{"compound": "tetragonal LiSrP", "space_group": "P4/nmm, no. 129", "method": "HSE12", "theoretical max. energy gap near EF [eV]": 1.776, "theoretical HOMO-LUMO energy gap ΔEHL [eV]": 1.776}
{"compound": "monoclinic CoCu2Al8", "space_group": "C2/m, no. 12", "method": "DFT-r2SCAN", "electronic density of states near the Fermi level (within about 0.4 eV) [states/eV per atom]": 0.291}
{"compound": "TiRh3", "space_group": "Pm-3m", "system": "(111) surface, 6.6 Å film", "method": "r²SCAN+SOC", "surface energy per unit area [J/m^2]": 2.39}
{"compound": "monoclinic WMo2SnS8", "space_group": "Pm, no. 6", "system": "two-dimensional structure, 1 layer", "method": "PBEsol+DMFT", "maximum PM-phase persistent d-shell moment [μ_B]": 0.148, "maximum equal-time d-shell moment [μ_B]": 1.762}